Calculated properties

1. monoclinic hafnium oxide [P21/c], Ba_Hf–v_O pair, charge +1, spin 1/2, on the O site with 3 Hf at a mean 2.08 Å, about C1 symmetry, nucleus: Ba with 8 O at 2.40 to 3.35 Å, part of the defect, 2.42 Å from the atom with the most spin: r2SCAN on HSE06 geometries (remark: this charge is never the stable one) quadrupole coupling eQVzz/h of ¹³⁷Ba -157 MHz, net spin on the atom (in its Voronoi cell) 0.033 electrons
2. rhombohedral YOF [R-3m], N on O's site, with the pure elements as reservoirs: r2SCAN with HSE06 band edges (remark: not checked against measurements) formation energy with Fermi level in mid gap 5.12 eV, most stable charge with Fermi level in mid gap -1 e
3. amorphous In-Ga-Zn oxide (In:Ga:Zn = 1:1:2), Zn atom (bonded to 4 O; 2.41 Å from the defect) at interstitial H (charge -1; as a hydroxyl; nearest metals Zn at 2.4 Å, Zn at 2.5 Å, Zn at 2.6 Å, Zn at 2.7 Å and In at 2.8 Å): r2SCAN meta-GGA (remark: such values missed their lab check; a learned potential made the glass; it may ionize in a larger cell; metals trap two of the electrons, and in HSE06 such forms are almost never as stable as charge +1) quadrupole coupling C_Q of ⁶⁷Zn -30.8 MHz, field-gradient asymmetry η 0.32
4. Ga-Zn-O in the amorphous phase (Ga:Zn at. ratio 1:5), O atom (bonded to 1 Ga and 2 Zn; 3.47 Å from the defect) at an O vacancy (charge +2; the missing O was bonded to 4 Zn; nearest metals Zn at 2.1 Å, Zn at 2.6 Å, Zn at 2.7 Å, Zn at 2.8 Å and Zn at 3.4 Å): r2SCAN meta-GGA (remark: not checked against measurements; a learned potential made the glass; without the cell's charged background, about 0.2 eV higher per unit of positive charge; with the core hole its sign may differ) initial-state O 1s binding-energy shift (relative to its element's mean in the defect-free film) -0.18 eV, initial-state O 1s binding-energy shift (relative to the same atom without the defect) 0.04 eV
5. amorphous phase of In-Ga-Zn-O with 5:1:3 cation stoichiometry, O atom (bonded to 4 In; 3.42 Å from the defect) at an O vacancy (charge +2; the missing O was bonded to 2 In and 2 Zn; nearest metals Zn at 2.4 Å, In at 2.6 Å, Zn at 2.6 Å, In at 2.7 Å and In at 3.3 Å): HSE06 on r2SCAN geometries (remark: such values missed their lab check; a learned potential made the glass; includes a lasting rearrangement of the glass) quadrupole coupling C_Q of ¹⁷O 3.11 MHz
6. polar orthorhombic (Pca21) Hf0.5Zr0.5O2 with Ag on 6.25% of the cation sites and compensating vacancies on 4.69% of the O sites, zero stress, one Hf15Zr15Ag2O61 SQS supercell, coherent switching, oxygen moving across the cation planes, Pbcm pathway: HSE06 on r2SCAN+rVV10 geometries (remark: not checked against measurements) switching barrier 191.4 meV per formula unit
7. reactant complex of the gas-phase oxidative addition Ru(cymene) + HBr → RuH(cymene)Br, triplet; cymene: p-cymene: ωB97X-D3(BJ) (ωB97X-V for some structures) entropy at 298 K and 1 bar relative to the separated reactants -129.2 J/(mol K)
8. 4H-silicon carbide [P63mc], Ga_Si–Ga_Si pair, 4H polytype, charge -1, spin 1/2, on the hexagonal site of Si and the hexagonal site of Si, about Cs symmetry, nucleus: Ga with 4 C at 1.98 to 2.03 Å, part of the defect, 2.01 Å from the atom with the most spin, mean of 2 alike: DD-PBE0 on HSE06 geometries quadrupole coupling eQVzz/h of ⁶⁹Ga 25.5 MHz, net spin on the atom (in its Voronoi cell) 0.029 electrons
9. the reaction AlH(CH3)2* → AlH(CH3)* + CH3* on Al-terminated RuAl(100) precovered with 13.0 F per nm², 1.07 nm² cell: r2SCAN+rVV10//rev-vdW-DF2 (remark: the same calculation in rev-vdW-DF2 missed its lab check on clean surfaces' barriers; a bond is so stretched that an adsorbate may be little more than its pieces; the layer rearranges into a higher form than its reference, and a lower one may exist; the surface itself rearranges; the barrier may be too high, as the path starts above the reactants' lowest state; the saddle has no imaginary mode on a rigid slab; the saddle is mainly another motion than the bond's breaking) reverse activation barrier from the separately adsorbed products 3.31 eV
10. amorphous InGaZnO4 of low density (4.75 g/cm³), hydroxyl's O at interstitial H (charge +1): r2SCAN with a full core hole (remark: such values missed their lab check; a learned potential made the glass; some sites aren't minima in HSE06; some sites include a lasting rearrangement of the glass) shift of the centroid of the O K-edge absorption (relative to the same atom without the defect, mean over the 3 sites where it's bonded to 2 In and 1 Ga) 1.09 eV, shift of the centroid of the O K-edge absorption (relative to the same atom without the defect, mean over the 3 sites where it's bonded to 3 In) 0.99 eV, shift of the centroid of the O K-edge absorption (relative to the same atom without the defect, mean over the 3 sites where it's bonded to 1 In and 1 Ga) 0.92 eV, shift of the centroid of the O K-edge absorption (relative to the same atom without the defect, mean over the 4 sites where it's bonded to 1 In, 1 Ga and 1 Zn) 0.77 eV, shift of the centroid of the O K-edge absorption (relative to the same atom without the defect, mean over the 7 sites where it's bonded to 1 In and 2 Zn) 0.84 eV
11. Mo(110) (clean surface), C atom (bonded to 2 H and 2 C; C-C 1.52 to 1.53 Å) of intact adsorbed BuPO3H2, adsorbed at a surface density of 0.65 × 10¹⁴ per cm²: PBEsol ΔSCF on r2SCAN+rVV10 geometries (remark: its lab check passed, but had no case like this) core-level C 1s binding energy (from the Fermi level, calibrated to one measured line) 284.88 eV
12. surface decomposition of AlFI2* to AlFI* + I* on the Al termination of NiAl(100): rev-vdW-DF2 (remark: this method missed its lab check; no saddle, as the path falls straight to the products; the top lies below the separated reactants or products) energy of the proposed path's top above the adsorbed reactant -0.05 eV, energy of the proposed path's top relative to the gas-phase reactant -3.05 eV
13. Si_N-doped cubic BN (F-43m) at 1.56% N-site occupancy (1.3×10^21 cm^-3), neutral dopants in a periodic supercell, lattice constants fixed at the undoped r2SCAN values, 3m site symmetry, without SOC: HSE06 on r2SCAN geometries (remark: not checked against measurements; another form is close in energy, and other methods may prefer it) computed mean energy of the lowest minority-spin impurity band in the gap (above the valence band edge) 1.74 eV, computed bottom of the lowest minority-spin impurity band in the gap (above the valence band edge) 1.51 eV, computed top of the lowest minority-spin impurity band in the gap (above the valence band edge) 1.97 eV, filling of the lowest minority-spin impurity band in the gap 100 %, share on Si of the lowest minority-spin impurity band in the gap 27 %, share on Si's neighbors of the lowest minority-spin impurity band in the gap 33 %
14. Pca2_1 Hf0.5Zr0.5O2 (011) slab in vacuum (8 cation layers), polar along c, Hf and Zr ordered in alternate layers, positive face carrying 1 extra OH⁻ and negative face 1 extra H⁺ per 37 Å²: r2SCAN on r2SCAN+rVV10 geometries (remark: not checked against measurements; the bare film is only metastable) energy change from the bare film (per pair of charges put on the faces, taking up H2O, negative if favorable) -2.823 eV
15. (101)-oriented α-cristobalite SiO2 with a single-silanol surface concentration of 4.9 × 10¹⁴ cm⁻², C atom (in C4H13N2O3Si; bonded to 2 H, N and O) of the adsorbed product of the step O-SiH(NMe2)2* + O3 → O-SiH(NMe2)(NMeCH2-OOOH)* (earlier: SiH(NMe2)3 binds at O-H and loses NMe2 as HNMe2), adsorbed at a surface density of 0.61 × 10¹⁴ per cm²: HSE06 ΔSCF on r2SCAN+rVV10 geometries (remark: not checked against measurements; the product may have lower forms) core-level C 1s binding-energy shift (relative to C bonded to 3 H and N in gaseous SiH(NMe2)3) 1.94 eV
16. bond scission in a free Ni(CO)3(NH3) molecule to form Ni(CO)2(NH3) and CO: CCSD(T)//ωB97X-D3(BJ) (remark: not checked against measurements; some of this molecule's thresholds have a large triples correction) bond dissociation energy at 0 K 1.18 eV